Cu(P(CH3)3)Cp adsorbed on Al/Cu-terminated θ-CuAl2(101) by rev-vdW-DF2 (remark: a bond is so stretched that an adsorbate may be little more than its pieces; some starts fell apart, so it may be short-lived) => minimum Cu(ads)-Cu(surf) bond distance 2.38 Å, closest Cu(ads)–Al(surf) contact 2.51 Å, closest C(ads)–Al(surf) contact 2.18 Å, Cu-P bond length of the adsorbed species 2.26 Å, r_max(C–P), adsorbate-internal bonds 1.84 Å, longest C-C bond length in the adsorbate 1.45 Å